First-principles data

1T-HfS2, aluminum substitutional on hafnium (AlHf) by HSE => dNN(Al–S) at q = +1 2.28 Å, off-center displacement of Al (charge state +1) 0.47 Å, dNN(Al–S) at q = -1 2.44 Å, off-center displacement of Al (charge state -1) 0.00 Å
amorphous SiBCN with 8% H (modelled as Si28B24N54C8H10), one triplet O2 molecule, at one cell's bottleneck, centred 0.59 Å from the nearest atom of the undisturbed glass, closest contact O to Si 1.92 Å by transition-state theory on r2SCAN+rVV10 (remark: not checked against measurements; the glass is a bond-switching model; bonds of the glass change; the search can miss sites where the gas takes an electron or reacts; for the intact gas, which may also react with the glass; the gas reacts beyond the saddle; counted from a lower form of the glass; the gas is partly an ion, which semilocal DFT favours; some of the gas's spin passes to the glass; another electronic state may be lower; uncertain by an order of magnitude or more; a real film may be far more permeable) => log10(P in mol/m/s/Pa) for the given cell, dilute-gas regime, 200 °C -38.8, log10(P in mol/m/s/Pa) for the given cell, dilute-gas regime, 400 °C -32.0
Si(111) with one H bonded to every outermost Si atom, etch step (*Si)3SiH + H2(g) → (*Si)2SiH2 + *SiH (H2 breaking the Si-Si back bond), simulation cell with a 1.15 nm² cross-section parallel to the surface by ωB97M-V//r2SCAN+rVV10 with a CCSD(T) cluster correction (remark: not checked against measurements) => E_ads of the reactant prior to reaction (more negative = stronger binding) -0.03 eV, reaction energy with the separated reactants as the zero of energy 0.83 eV
ligand-exchange pathway from CuCl + Al(C2H5)3 to Cu(C2H5) + Al(C2H5)2Cl in the gas phase by PBE0-D3(BJ)//ωB97X-D3(BJ) (remark: not checked against measurements) => ΔHTS (298 K, singlet, step 2 of 2, vs. separated reactants) -137.4 kJ/mol
[MoO3(C9H6NO)(OH)]2- in aqueous media, distorted octahedral, singlet, ligand bound by 1 phenolic O and 1 ring N; ligand, in any protonation state: 8-hydroxyquinolinate by B3LYP-D4/C-PCM with no outer waters => max. harmonic vib. freq. 3821 cm^-1
silicon-doped R3m InGaZnO4 with a dopant concentration of 1.4×10²¹ cm⁻³ (11.1% of the gallium sites), Ga and Zn on separate crystal planes, periodically arranged neutral dopants, cell fixed to the undoped r2SCAN one, spin-orbit interaction omitted by HSE06 on r2SCAN geometries (remark: not checked against measurements) => Fermi level position above the conduction band edge of the undoped host in the rigid-band approximation (RBA) at the same electron count 1.329 eV, g(EF) of the undoped host in the rigid-band model at equal electron concentration 2e+21 per eV per cm³
bare wurtzite ZnO(10-10), reaction MoO2Cl2 → MoO2Cl* + Cl* (dissociative adsorption), 1.34 nm² cell by r2SCAN+rVV10 (remark: this method missed its lab check on barriers; a lower path may exist) => activation barrier relative to the adsorbed state 0.22 eV, transition-state energy relative to the separated reactants -2.18 eV, activation energy of the reverse reaction 0.94 eV
gas-phase abstraction Ir(MeCp)(chd) + H → Ir(cyclo[C(CH2)CHCHCHCH])(chd) + H2, chd: 1,3-cyclohexadiene by transition-state theory with Eckart tunneling on PBE0-D3(BJ)//ωB97X-D3(BJ) (remark: not checked against measurements) => log10(k∞/cm³ molecule⁻¹ s⁻¹) at 100 °C -13.1, log10(k∞/cm³ molecule⁻¹ s⁻¹) at 200 °C -12.7, log10(k∞/cm³ molecule⁻¹ s⁻¹) at 300 °C -12.4, log10(k∞/cm³ molecule⁻¹ s⁻¹) at 400 °C -12.1
CCHCH2CHCCH2CH2CHO* → CCHCH2CHCCH2CH2CO* + H* on Ir(111) by rev-vdW-DF2 (remark: this method missed its lab check) => reaction barrier measured from the adsorbed reactant 0.16 eV
aqueous-phase deprotonation step [Ta(O2)(OH)3(H2O)2] → [Ta(O2)(OH)4(H2O)]⁻ + H⁺, ligand, in any protonation state: peroxide by PBE0-D3(BJ)/SMD//B3LYP-D4 with no outer waters and a literature proton hydration energy (remark: the same calculation in ωB97M-V/SMD missed its lab check; the method's mean absolute error on like measurements is 4.1 log units) => acid ionization constant (pK_a) at 25 °C 8.1
gas-phase reaction WMe6 + NH3 → WMe5(NH2) + CH4 by PBE0-D3(BJ) (remark: not checked against measurements; the barrier from the reactants' complex may be much higher) => ΔH‡ (298 K), one step, relative to separated reactants 58.5 kJ/mol, activation entropy ΔS‡ at 298 K and 1 bar, elementary step, referenced to the isolated reactants -170 J/(mol K)
bare Ru(0001) slab, reaction AlMe2(OiPr) → AlMe(OiPr)* + Me* (AlMe2(OiPr) = isopropoxodimethylaluminium) at a full inhibitor layer of butanethiol (bound by BuSH → C4H9S* + ½ H2; 5.7 per nm²), A = 1.57 nm², P = 10 Pa by transition-state theory on r2SCAN+rVV10 (remark: not checked against measurements; an unconfirmed saddle; the inhibitors move aside, over an unknown barrier; with estimated vibrations) => lg(A/s⁻¹) for the forward reaction of the adsorbed reactant, T = 250 °C 11.0, log10 of the first-order rate constant for reaction of the adsorbed species, in s⁻¹, at 250 °C -9.5
C2H2 adsorbed on Mo(321) by optB88-vdW//rev-vdW-DF2 (remark: the same calculation in rev-vdW-DF2 missed its lab check on binding energies) => harmonic ΔG_ads at 200 °C, 10 Pa -2.44 eV, harmonic ΔG_ads at 300 °C, 10 Pa -2.18 eV, harmonic ΔG_ads at 400 °C, 10 Pa -1.92 eV
electron-attachment-induced NH2 loss from gas-phase SnF(NH2)3 giving SnF(NH2)2⁻ by PBE0-D3(BJ)//ωB97X-D3(BJ) (remark: not checked against measurements) => 0 K thermochemical threshold energy 0.52 eV
amorphous In-Ga-Zn oxide (In:Ga:Zn = 2:2:1), O atom (of a hydroxyl; neighbours Zn at 1.99 Å (which has 4 O), In at 2.17 Å (5 O), In at 2.59 Å (6 O); H at 1.010 Å; 1.01 Å from the defect) at interstitial H (charge +1; as a hydroxyl; nearest metals Zn at 2.4 Å, In at 2.6 Å, In at 2.7 Å, Zn at 2.8 Å and Ga at 2.9 Å) by LAK with a full core hole on r2SCAN geometries (remark: such values missed their lab check; a learned potential made the glass) => O K-edge absorption onset shift relative to the same atom without the defect 1.70 eV, O K-edge XAS centroid shift vs. the same atom in the defect-free structure 0.91 eV
isolated N2 molecule on defect-free, free-standing hexagonal bilayer SiO2, in its well within the opening by r2SCAN+rVV10 => aperture expansion (mean in-plane nearest-neighbor displacement away from the guest) 0.01 Å, maximal single-atom displacement in the host sheet 0.03 Å, net spin magnetic moment μs 0.00 Bohr magnetons
diamond (C), yttrium on a lattice site (YC), charge state -1 by PBEsol (partly with r2SCAN force constants) + T-matrix (remark: not checked against measurements; from a small supercell, whose images affect the defect strongly) => resonance frequency for phonon scattering 3.5 THz
an isolated pair of neutral He and V atoms, lowest electronic state found, relative to the separate atoms by scalar-relativistic LDA (remark: not checked against measurements) => interaction potential at an internuclear distance of 0.25 Å 727.3 eV, interaction potential at an internuclear distance of 0.3 Å 487.1 eV, interaction potential at an internuclear distance of 0.35 Å 334.7 eV, interaction potential at an internuclear distance of 0.4 Å 235.9 eV, interaction potential at an internuclear distance of 0.45 Å 170.6 eV, interaction potential at an internuclear distance of 0.5 Å 126.5 eV
the reaction CH3CCH2N(CH3)CH3* → CH3CCHN(CH3)CH3* + H* on Al/Ni-terminated NiAl(110) by RPBE//rev-vdW-DF2 (remark: not checked against measurements) => energy change of the surface reaction, each species adsorbed on its own -0.02 eV
one F atom replacing one O atom in amorphous In-Ga oxide (In:Ga atomic ratio 1:1), where the host O had bonds of 1.83 Å to Ga and 2.11 and 2.16 Å to In, Fermi level at the bottom of the conduction band, with respect to 1/2 F2 and 1/2 O2 by HISS (remark: a learned potential made the glass; not checked against measurements; one site in one model) => defect formation energy E^f[X^q] for q = +1 -0.10 eV
NH2/NH-terminated β-Si3N4(0001) (6.0 NH2 nm⁻², 6.0 NH nm⁻²), band of the C-H stretch of CH bonded to two C and Hf (8 modes per cell) at the reacting site after the step N-H* + Hf(MeCp)2Me(OMe) → N-Hf(MeCp)2(OMe)* + CH4, cell covering 1.5 square nanometres by r2SCAN+rVV10 (remark: such values missed their lab check in r2SCAN+rVV10; the product may have lower forms) => lowest harmonic normal-mode frequency within the band 3190 cm^-1, highest harmonic frequency in the band 3246 cm^-1, harmonic frequency (E ⊥ surface) 3211 cm^-1, harmonic frequency for in-plane polarization 3225 cm^-1
amorphous In-Ga-Zn oxide (In:Ga:Zn = 5:1:6), Ga atom (with a share of the trapped electrons; neighbours O at 1.96, 1.97 and 1.99 Å; nearest metal Zn at 2.54 Å; 1.52 Å from the defect) at an O vacancy (charge 0; the missing O was bonded to 1 In, 1 Ga and 1 Zn; nearest metals Ga at 1.5 Å, Zn at 1.7 Å, In at 2.4 Å, Zn at 3.2 Å and In at 3.7 Å) by r²SCAN (remark: not checked against measurements; a learned potential made the glass; with the core hole its sign may differ) => initial-state contribution to the Ga 1s binding energy shift from the average over Ga atoms in the defect-free film 0.20 eV, Ga 1s binding energy shift in the initial-state approximation, relative to the same atom without the defect 0.09 eV
gas-phase dissociative electron attachment e⁻ + AlMe2Cl → AlMeCl⁻ + CH3 by ωB97M-V//ωB97X-D3(BJ) (remark: not checked against measurements) => 0 K thermochemical threshold energy 2.04 eV
amorphous Ga2O3, Ga atom (bonded to 4 O; 3.43 Å from the defect) (the lower in shift of 2 such) at an O vacancy holding one H (charge -1; as H on metal; the missing O was bonded to 4 Ga; nearest metals Ga at 1.2 Å, Ga at 1.5 Å, Ga at 3.2 Å, Ga at 3.4 Å and Ga at 3.4 Å) by r²SCAN (remark: not checked against measurements; a learned potential made the glass; metals trap two of the electrons, and in HSE06 such forms are almost never as stable as charge +1; without the cell's charged background, about 0.2 eV higher per unit of positive charge; with the core hole its sign may differ) => initial-state contribution to the Ga 1s binding energy shift from the average over Ga atoms in the defect-free film 0.06 eV, Ga 1s binding energy shift in the initial-state approximation, relative to the same atom without the defect -0.12 eV